First-principles data

| formula | symmetry | functional | result |
|---|---|---|---|
| Cl1 Cu1 Se2 | No. 14 | r2SCAN+rVV10 shifted to the HSE06 gap | calculated absorption onset energy minus bandgap 0.19 eV; photon energy at which the direct absorption coefficient reaches 10 μm⁻¹ 2.03 eV; direct absorption coefficient at 589 nm 14 per μm; ideal solar cell efficiency for a 0.5 μm thick absorber with direct absorption only 25.0 % |
| Ta7Nb | I4/mmm | DFT-r2SCAN | G 63.0 GPa; Young's modulus of elasticity 171 GPa; Poisson's ratio σ 0.36; density 15.6 g cm⁻³; inverse volume compressibility 200 GPa; universal anisotropic index 0.05 |